Calculated properties

With PBEsol on HSE06 bands with spin–orbit coupling, we obtain for TaIrSi in F-43m (-1.5% uniaxial deformation along [111]) an electron mobility at 300 K (mean over directions) of 625.0 cm²/(V s), an electron mobility at 300 K (along the stress) of 618.9 cm²/(V s), an electron mobility at 300 K (across the stress, on average) of 628.1 cm²/(V s), a hole mobility at 300 K (mean over directions) of 110.5 cm²/(V s), a hole mobility at 300 K (along the stress) of 113.0 cm²/(V s) and a hole mobility at 300 K (across the stress, on average) of 109.2 cm²/(V s). Calculations on calcium sulfide in P63/mmc (+0.5% uniaxial deformation along [11-20]) with PBEsol on HSE06 bands with spin–orbit coupling yield an electron mobility at 300 K (mean over directions) of 51.64 cm²/(V s), an electron mobility at 300 K (along the stress) of 61.53 cm²/(V s) and an electron mobility at 300 K (across the stress, on average) of 46.69 cm²/(V s). With PBEsol on HSE06 bands with spin–orbit coupling, we obtain for Ca3STe2 in I4/mmm an electron mobility at 300 K (mean over directions) of 62.15 cm²/(V s), an electron mobility at 300 K (in the basal plane) of 71.29 cm²/(V s), an electron mobility at 300 K (along c) of 43.88 cm²/(V s), a hole mobility at 300 K (mean over directions) of 65.44 cm²/(V s), a hole mobility at 300 K (in the basal plane) of 78.90 cm²/(V s) and a hole mobility at 300 K (along c) of 38.54 cm²/(V s). Calculations on cubic antiperovskite Sr3NSb ((001)-plane biaxial strain: -1%) with PBEsol on HSE06 bands with spin–orbit coupling yield an electron mobility at 300 K (mean over directions) of 144.0 cm²/(V s), an electron mobility at 300 K (in the strained plane, on average) of 108.0 cm²/(V s), an electron mobility at 300 K (normal to the strained plane) of 215.9 cm²/(V s), a hole mobility at 300 K (mean over directions) of 148.8 cm²/(V s), a hole mobility at 300 K (in the strained plane, on average) of 163.8 cm²/(V s) and a hole mobility at 300 K (normal to the strained plane) of 118.6 cm²/(V s). Calculations on cubic BAs in F-43m (+3.38% shear strain between [110] and [001]) with PBEsol on HSE06 bands with spin–orbit coupling yield an electron mobility at 300 K (mean over directions) of 803.1 cm²/(V s) and a hole mobility at 300 K (mean over directions) of 5122 cm²/(V s). With PBEsol on HSE06 bands with spin–orbit coupling, we obtain for rock salt magnesium telluride ((001)-plane biaxial strain: +1%) an electron mobility at 300 K (mean over directions) of 196.0 cm²/(V s), an electron mobility at 300 K (in the strained plane, on average) of 220.3 cm²/(V s), an electron mobility at 300 K (normal to the strained plane) of 147.4 cm²/(V s), a hole mobility at 300 K (mean over directions) of 36.45 cm²/(V s), a hole mobility at 300 K (in the strained plane, on average) of 38.44 cm²/(V s) and a hole mobility at 300 K (normal to the strained plane) of 32.48 cm²/(V s). With PBEsol on HSE06 bands with spin–orbit coupling, we obtain for LiSr2AgP2 in P-6m2 an electron mobility at 300 K (mean over directions) of 60.52 cm²/(V s), an electron mobility at 300 K (in the basal plane) of 79.30 cm²/(V s), an electron mobility at 300 K (along c) of 22.95 cm²/(V s), a hole mobility at 300 K (mean over directions) of 150.5 cm²/(V s), a hole mobility at 300 K (in the basal plane) of 204.7 cm²/(V s) and a hole mobility at 300 K (along c) of 42.06 cm²/(V s). With PBEsol on HSE06 bands with spin–orbit coupling, we obtain for silicon phosphide in R3m an electron mobility at 300 K (mean over directions) of 409.0 cm²/(V s), an electron mobility at 300 K (in the basal plane) of 483.2 cm²/(V s), an electron mobility at 300 K (along c) of 260.5 cm²/(V s), an electron mobility at 300 K (along the stress) of 483.2 cm²/(V s), an electron mobility at 300 K (across the stress, on average) of 371.8 cm²/(V s) and a hole mobility at 300 K (mean over directions) of 307.5 cm²/(V s). Calculations on silicon carbide in P42/mnm with PBEsol on HSE06 bands with spin–orbit coupling yield an electron mobility at 300 K (mean over directions) of 1600 cm²/(V s), an electron mobility at 300 K (in the basal plane) of 1786 cm²/(V s) and an electron mobility at 300 K (in the strained plane, on average) of 1786 cm²/(V s). When SiC (4H) is measured, the electron mobility is 1000 cm²/(V s) (bulk mobility, upper value). When SiC (6H, P63mc) is measured, the electron mobility is 400 cm²/(V s) (in the basal plane). Calculations on BeCdSeTe in Pmm2 (+1.5% uniaxial strain along [001]) with PBEsol on HSE06 bands with spin–orbit coupling yield an electron mobility at 300 K (mean over directions) of 481.8 cm²/(V s), an electron mobility at 300 K (along the stress) of 491.6 cm²/(V s), an electron mobility at 300 K (across the stress, on average) of 477.0 cm²/(V s), a hole mobility at 300 K (mean over directions) of 121.0 cm²/(V s), a hole mobility at 300 K (along the stress) of 83.17 cm²/(V s) and a hole mobility at 300 K (across the stress, on average) of 139.9 cm²/(V s). Calculations on zinc-blende BP in F-43m (-1% uniaxial strain along [110]) with PBEsol on HSE06 bands with spin–orbit coupling yield an electron mobility at 300 K (mean over directions) of 1665 cm²/(V s), an electron mobility at 300 K (along the stress) of 1343 cm²/(V s), an electron mobility at 300 K (across the stress, on average) of 1826 cm²/(V s), a hole mobility at 300 K (mean over directions) of 2571 cm²/(V s), a hole mobility at 300 K (along the stress) of 4414 cm²/(V s) and a hole mobility at 300 K (across the stress, on average) of 1650 cm²/(V s). Measurements on unstrained BP (F-43m) find an electron mobility of 120 cm²/(V s) (300 K, drift mobility, purest material) and a hole mobility of 500 cm²/(V s) (300 K, drift mobility, purest material). Calculations on CsGeP in P3m1 with PBEsol on HSE06 bands with spin–orbit coupling yield an electron mobility at 300 K (mean over directions) of 406.0 cm²/(V s), an electron mobility at 300 K (in the basal plane) of 474.6 cm²/(V s), an electron mobility at 300 K (along c) of 268.8 cm²/(V s), a hole mobility at 300 K (mean over directions) of 153.2 cm²/(V s), a hole mobility at 300 K (in the basal plane) of 104.4 cm²/(V s) and a hole mobility at 300 K (along c) of 250.7 cm²/(V s).